Calculated properties

* In4Al5Ga3P6As6 in P1: r2SCAN meta-GGA mean electron mass 0.17 m_e
* Cu2RhSc3(10-10) in P-3m1, 11.8 Å film: GGA-PBEsol theoretical band gap 0.00 eV
* ZnAg2AsS4 in I-4: r2SCAN meta-GGA theoretical band gap 0.00 eV
* ordered Cd1.5Zn0.5SnO4 in Pm, neutral missing O atom (VO) (site 3 of 8), 28-atom cell, from the pure elements: HSE06 hybrid DFT (remark: doubtful: it includes the strain energy of another functional's geometry) defect formation energy 3.69 eV
* Bi4Au3AgCs8 in C2/m: PBEsol+D3 energy of mixing from Cs2AuBi and Cs2AgBi in the Cmcm structure 0.439 meV/atom
* Ti10B3C3Si4 in P2/m: r2SCAN meta-GGA energy of formation -0.74 eV/atom
* AlPd4Ca2Ge3 in P-4m2, neutral missing Pd atom (VPd) (site 3 of 3), 30-atom cell, from the pure elements: r2SCAN meta-GGA defect formation energy 1.86 eV
* Ni4Pd6RuFe in C2/m: GGA-PBEsol (remark: doubtful: it relaxed to a cell whose proportions differ from the given one's by over 8%) volume 13.0 Å³/atom